DFT results

At the r2SCAN+rVV10 level, non-crystalline Sn-Zr-Zn-O (cation ratio Sn:Zr:Zn = 80:14:6) (remark: a learned potential made the glass) shows a density of 6.364 g/cm^3, an elastic modulus of 133 GPa, an average coordination number of the cations of 5.95, a mean bond distance of 2.080 Å and a ΔE_form of -2.01 eV/atom.
According to DFT (r2SCAN), non-crystalline tungsten lead tellurium oxide (W0.4Pb0.36Te0.24O2.04) (remark: a learned potential made the glass) has a static k value of 20.1.
According to r2SCAN with HSE06's shift, amorphous Ge15Sb10Se51Te24 (remark: a learned potential made the glass) has an optical constant n at 1550 nm of 3.170.
According to r2SCAN with HSE06's shift, non-crystalline yttrium tantalum titanium hafnium oxide (Y0.3Ta0.26Ti0.26Hf0.18O1.98) (remark: a learned potential made the glass) has a calculated Tauc gap energy ET of 4.41 eV and an optical constant n at 633 nm of 2.149.
According to DFT (r2SCAN), non-crystalline hafnium magnesium lanthanum oxide (Hf0.42Mg0.39La0.19O1.515) (remark: a learned potential made the glass) has a static k value of 17.9.
According to r2SCAN+rVV10, amorphous In78Sn22 oxide (remark: a learned potential made the glass) has a density of 6.722 g/cm^3, an elastic modulus of 103 GPa, an average coordination number of the cations of 5.62, a mean bond distance of 2.132 Å and a ΔE_form of -1.76 eV/atom.
According to r2SCAN+rVV10, amorphous Si73Mg27 oxynitride with 73% N (remark: a learned potential made the glass) has a density of 2.949 g/cm^3, an elastic modulus of 187 GPa, an average coordination number of the cations of 4.18, a mean bond distance of 1.835 Å and a ΔE_form of -1.59 eV/atom.
At the r2SCAN with HSE06's shift level, amorphous As48Se40Te12 (remark: a learned potential made the glass) shows an optical constant n at 1550 nm of 3.283.